First-principles data

scalar-relativistic r2SCAN predicts that a free pair of neutral lanthanum and rhenium atoms (lowest state found, impact parameter b = 0, vs. Ecm) (remark: not checked against measurements; r2SCAN's free La atom has a configuration that isn't the lowest in CCSD(T); lacks spin-orbit coupling, which matters here) has a distance of closest approach (at 1 eV) of 1.812 Å, a distance of closest approach (at 3 eV) of 1.755 Å, a distance of closest approach (at 10 eV) of 1.633 Å, a distance of closest approach (at 30 eV) of 1.464 Å, a distance of closest approach (at 100 eV) of 1.233 Å and a distance of closest approach (at 300 eV) of 1.007 Å.

scalar-relativistic MP2 predicts that a free pair of neutral osmium and mercury atoms (lowest state found, impact parameter b = 0, vs. Ecm) (remark: not checked against measurements) has a distance of closest approach (at 300 eV) of 1.029 Å.

scalar-relativistic r2SCAN gives a free pair of neutral rhenium and iridium atoms (lowest state found, impact parameter b = 0, vs. Ecm) (remark: not checked against measurements; lacks spin-orbit coupling, which matters here) a distance of closest approach (at 1 eV) of 1.755 Å, a distance of closest approach (at 3 eV) of 1.704 Å, a distance of closest approach (at 10 eV) of 1.590 Å, a distance of closest approach (at 30 eV) of 1.430 Å and a distance of closest approach (at 100 eV) of 1.211 Å.